First-principles data

Q: What does r²SCAN with HSE06 band edges give for a N dopant on a Te site (N_Te) in arsenopyrite-type RuSbTe?
A: The transition level above valence band (+3/+1) is 0.38 eV and the transition level below conduction band (+3/+1) is 0.69 eV.

Task: estimate the HSE06 hybrid DFT result for the Bi self-interstitial (Bi_i) in La4Bi2O9 (#1) (remark: further charges may be stable).
Answer: transition level above valence band (+3/+1) 1.36 eV, transition level below conduction band (+3/+1) 2.24 eV, transition level above valence band (+1/-1) 2.35 eV and transition level below conduction band (+1/-1) 1.25 eV

Task: estimate the HSE06 hybrid DFT result for interstitial Be in ZnBe2S3 (Fdd2) (remark: further charges may be stable).
Answer: transition level above valence band (+2/+1) 3.25 eV, transition level below conduction band (+2/+1) 0.85 eV, transition level above valence band (+1/0) 3.36 eV, transition level below conduction band (+1/0) 0.74 eV, transition level above valence band (0/-2) 3.55 eV and transition level below conduction band (0/-2) 0.55 eV

Q: What does r²SCAN with HSE06 band edges give for a Li dopant on a Hg site (Li_Hg) in HgZn2S3 (#43) (remark: further charges may be stable)?
A: The transition level above valence band (+1/-1) is 0.14 eV and the transition level below conduction band (+1/-1) is 1.96 eV.

Q: What does r²SCAN+rVV10 with HSE06 band edges give for a Mg dopant on a Tm site (Mg_Tm) in CsTmS2 (#166) (remark: 4f levels left out)?
A: The transition level above valence band (0/-1) is 0.59 eV and the transition level below conduction band (0/-1) is 2.41 eV.

Q: What does HSE06 hybrid DFT give for a vacancy on the Nb sublattice (V_Nb) in GeNb2Te4 (#14) (site 4e at 0.14 0.71 0.75) (remark: further charges may be stable)?
A: The transition level above valence band (0/-1) is 0.03 eV and the transition level below conduction band (0/-1) is 0.21 eV.

Q: What does DD-RSH-CAM give for a Nb dopant on a Zr site (Nb_Zr) in cubic BaZrO3 (#221)?
A: The transition level above valence band (+1/0) is 4.45 eV, the transition level below conduction band (+1/0) is 1.37 eV, the transition level above valence band (0/-1) is 4.99 eV, the transition level below conduction band (0/-1) is 0.83 eV, the transition level above valence band (-1/-2) is 5.54 eV and the transition level below conduction band (-1/-2) is 0.28 eV.

Q: What does r²SCAN with HSE06 band edges give for a F dopant on an O site (F_O) in α-AgGaO2 (#166) (remark: further charges may be stable)?
A: The transition level above valence band (+1/0) is 1.98 eV and the transition level below conduction band (+1/0) is 0.04 eV.

Task: estimate the HSE06 hybrid DFT result for Te on the Cd site (Te_Cd) in defect chalcopyrite CdAl2Te4 (#82) (remark: further charges may be stable).
Answer: transition level above valence band (+2/+1) 0.20 eV, transition level below conduction band (+2/+1) 2.37 eV, transition level above valence band (+1/0) 0.59 eV, transition level below conduction band (+1/0) 1.98 eV, transition level above valence band (0/-2) 1.63 eV and transition level below conduction band (0/-2) 0.94 eV

Q: What does HSE06 hybrid DFT give for the Ti self-interstitial (Ti_i) in Hf2TiS6 (#12) (remark: further charges may be stable)?
A: The transition level above valence band (+4/+3) is 1.23 eV, the transition level below conduction band (+4/+3) is 0.08 eV, the transition level above valence band (+3/+2) is 1.26 eV, the transition level below conduction band (+3/+2) is 0.04 eV, the transition level above valence band (+2/+1) is 1.29 eV and the transition level below conduction band (+2/+1) is 0.02 eV.

Q: What does HSE06 hybrid DFT give for a Cl dopant on an O site (Cl_O) in M-TbTaO4 (site 8f at 0.16 0.29 0.66) (remark: further charges may be stable; 4f levels left out)?
A: The transition level above valence band (+1/-1) is 4.49 eV and the transition level below conduction band (+1/-1) is 1.21 eV.

Task: estimate the r²SCAN+rVV10 with HSE06 band edges result for a Ni dopant on a Mo site (Ni_Mo) in 2H-MoS2.
Answer: transition level above valence band (+1/0) 0.03 eV, transition level below conduction band (+1/0) 1.45 eV, transition level above valence band (0/-1) 0.59 eV, transition level below conduction band (0/-1) 0.88 eV, transition level above valence band (-1/-2) 1.24 eV and transition level below conduction band (-1/-2) 0.23 eV

Q: What does r²SCAN+rVV10 with HSE06 band edges give for the Ca self-interstitial (Ca_i) in SrCaSe2 (#129) (remark: further charges may be stable)?
A: The transition level above valence band (+2/+1) is 2.93 eV and the transition level below conduction band (+2/+1) is 0.06 eV.

Q: What does r²SCAN with HSE06 band edges give for a B dopant on an O site (B_O) in cubic Y2O3 (#206) (remark: further charges may be stable)?
A: The transition level above valence band (+3/+2) is 3.46 eV, the transition level below conduction band (+3/+2) is 2.20 eV, the transition level above valence band (+2/0) is 4.13 eV, the transition level below conduction band (+2/0) is 1.52 eV, the transition level above valence band (0/-1) is 4.43 eV and the transition level below conduction band (0/-1) is 1.23 eV.

Task: estimate the HSE06 hybrid DFT result for a Mg dopant on an In site (Mg_In) in InAl2Sb3 (#9).
Answer: transition level above valence band (0/-1) 0.03 eV and transition level below conduction band (0/-1) 1.59 eV

Q: What does r²SCAN+rVV10 with HSE06 band edges give for H at an interstitial site (H_i) in Ba2TiS4 (#11)?
A: The transition level above valence band (+1/-1) is 2.08 eV and the transition level below conduction band (+1/-1) is 1.22 eV.

Q: What does DD-RSH-CAM give for a vacancy on the O sublattice (V_O) in PdTiO4 (#109) (site 8b at 0 0.3 0.5) (remark: further charges may be stable)?
A: The transition level above valence band (+1/0) is 1.76 eV and the transition level below conduction band (+1/0) is 0.82 eV.

Task: estimate the HSE06 hybrid DFT result for a Se dopant on an As site (Se_As) in LaYZn2As2O2 (#99) (site 1a at 0 0 0.46).
Answer: transition level above valence band (+1/0) 1.57 eV and transition level below conduction band (+1/0) 0.00 eV

Q: What does HSE06 hybrid DFT give for the Hf-C pair (Hf_Ga–C_O) in monoclinic Ga2O3?
A: The transition level above valence band (+1/-1) is 3.22 eV and the transition level below conduction band (+1/-1) is 0.96 eV.

Task: estimate the r²SCAN+rVV10 with HSE06 band edges result for a Li dopant on a Hg site (Li_Hg) in stannite Cu2HgSnTe4.
Answer: transition level above valence band (0/-1) 0.03 eV and transition level below conduction band (0/-1) 0.36 eV

Q: What does HSE06 hybrid DFT give for a Mg dopant on a Cu site (Mg_Cu) in LaCuHf2N4 (#63) (remark: further charges may be stable)?
A: The transition level above valence band (+1/0) is 1.01 eV and the transition level below conduction band (+1/0) is 0.00 eV.

Task: estimate the HSE06 hybrid DFT result for a vacancy on the Cu sublattice (V_Cu) in chalcopyrite CuAlS2.
Answer: transition level above valence band (0/-1) 0.21 eV and transition level below conduction band (0/-1) 2.95 eV

Task: estimate the HSE06 hybrid DFT result for the S self-interstitial (S_i) in MgAl2S4 (#62).
Answer: transition level above valence band (+2/+1) 1.09 eV, transition level below conduction band (+2/+1) 2.97 eV, transition level above valence band (+1/0) 1.09 eV, transition level below conduction band (+1/0) 2.97 eV, transition level above valence band (0/-2) 3.03 eV and transition level below conduction band (0/-2) 1.03 eV

Task: estimate the PBE0 result for the N-N pair (N_O–N_O) in α-Al2O3 (#167) (remark: N_O–N_O(+4) may not be converged; the host may rearrange around N_O–N_O(+3); the host may rearrange around N_O–N_O(+4)).
Answer: transition level above valence band (+4/+3) 1.01 eV